First-principles data

At the PBEsol on HSE06 geometries level, Sc on Hf's site next to a vacancy of O in monoclinic HfO2 (P21/c) (charge +2, spin 1/2, on the O site with 3 Hf at a mean 2.08 Å, about C1 symmetry, nucleus: O with 2 Hf at 2.04 to 2.16 Å and 1 Sc at 2.10 Å, 2.53 Å from the atom with the most spin) shows a ¹⁷O Fermi contact term of -14.7 MHz, a ¹⁷O anisotropic HFCC A$_{aniso}$ (A∥ = A$_{iso}$ + 2A_aniso) of -24.0 MHz, an eQV_zz/h at the ¹⁷O nucleus of 1.94 MHz and a N↑ − N↓ in the atom's Voronoi cell of 0.155 electrons. According to r2SCAN on HSE06 geometries, the Al-Li pair (Al$_{\mathrm{Ga}}$–Li$_{\mathrm{Ga}}$) in β-gallium oxide (charge 0, spin 1, on the Ga site with 4 O at a mean 1.84 Å and the Ga site with 6 O at a mean 2.00 Å, about C1 symmetry, nucleus: O with 3 Ga at 1.85 to 2.00 Å, 2.49 Å from the atom with the most spin) (remark: in a test radical the isotropic part was over 25% off the all-electron value) has a ¹⁷O Fermi contact term of -19.3 MHz and a ¹⁷O anisotropic HFCC A$_{aniso}$ (A∥ = A$_{iso}$ + 2A_aniso) of -13.5 MHz. At the PBEsol on HSE06 geometries level, the Ga-Ta pair (Ga$_{\mathrm{Zr}}$–Ta$_{\mathrm{Zr}}$) in monoclinic zirconia (P2$_1$/c) (charge -1, spin 1/2, about C1 symmetry, nucleus: O with 3 Zr at 2.14 to 2.25 Å and 1 Ta at 2.22 Å, 2.22 Å from the atom with the most spin) shows a ¹⁷O Fermi contact term of 2.84 MHz, a ¹⁷O anisotropic HFCC A$_{aniso}$ (A∥ = A$_{iso}$ + 2A_aniso) of -1.78 MHz, an eQV_zz/h at the ¹⁷O nucleus of -1.51 MHz and a N↑ − N↓ in the atom's Voronoi cell of 0.032 electrons. According to PBEsol on HSE06 geometries, the Ga-Mg pair (Ga$_{\mathrm{Al}}$–Mg$_{\mathrm{Al}}$) in θ-alumina (charge 0, spin 1/2, on the Al site with 4 O at a mean 1.77 Å and the Al site with 6 O at a mean 1.93 Å, about C1 symmetry, nucleus: O with 2 Al at 1.82 to 1.97 Å and 1 Mg at 2.13 Å, with the most spin) (remark: HSE06, which gave the structure, may spread the hole too far) has a ¹⁷O Fermi contact term of -18.3 MHz, a ¹⁷O anisotropic HFCC A$_{aniso}$ (A∥ = A$_{iso}$ + 2A_aniso) of -64.9 MHz, an eQV_zz/h at the ¹⁷O nucleus of -6.10 MHz and a N↑ − N↓ in the atom's Voronoi cell of 0.438 electrons. At the r2SCAN on HSE06 geometries level, the La-Mg pair (La$_{\mathrm{Hf}}$–Mg$_{\mathrm{Hf}}$) in ordered Hf$_{0.5}$Zr$_{0.5}$O$_2$ (Pc) (polar orthorhombic phase, Hf and Zr in alternate (001) planes, charge 0, spin 1/2, about C1 symmetry, nucleus: O with 2 Zr at 2.03 to 2.04 Å and 1 La at 2.36 Å, 2.61 Å from the atom with the most spin) (remark: a lower, rearranged state exists; in a test radical the isotropic part was over 25% off the all-electron value) shows a ¹⁷O Fermi contact term of -8.09 MHz and a ¹⁷O anisotropic HFCC A$_{aniso}$ (A∥ = A$_{iso}$ + 2A_aniso) of -6.63 MHz. According to HSE06, the Hf-H pair (Hf$_{\mathrm{Y}}$–H$_{\mathrm{i}}$) in cubic yttrium oxide (charge +1, spin 1/2, on the Y site with 6 O at a mean 2.28 Å, about C1 symmetry, nucleus: O with 4 Y at 2.24 to 2.32 Å and 1 H at 2.55 Å, 2.55 Å from the atom with the most spin) (remark: this charge is never the stable one) has a ¹⁷O Fermi contact term of -11.6 MHz, a ¹⁷O anisotropic HFCC A$_{aniso}$ (A∥ = A$_{iso}$ + 2A_aniso) of -7.63 MHz, an eQV_zz/h at the ¹⁷O nucleus of -1.04 MHz, an electric field gradient asymmetry parameter of 0.12, a N↑ − N↓ in the atom's Voronoi cell of 0.043 electrons and an atomic s spin population ρ$_s$ (PAW sphere) of 0.002 electrons. According to r2SCAN on HSE06 geometries, the F-P pair (F$_{\mathrm{O}}$–P$_{\mathrm{Si}}$) in zircon-type hafnium silicate (charge +1, spin 1/2, about Cs symmetry, nucleus: O with 1 Si at 1.65 Å and 2 Hf at 2.16 to 2.24 Å, 2.57 Å from the atom with the most spin) (remark: this charge is never the stable one; in a test radical the isotropic part was over 25% off the all-electron value) has a ¹⁷O Fermi contact term of -38.6 MHz and a ¹⁷O anisotropic HFCC A$_{aniso}$ (A∥ = A$_{iso}$ + 2A_aniso) of -10.5 MHz.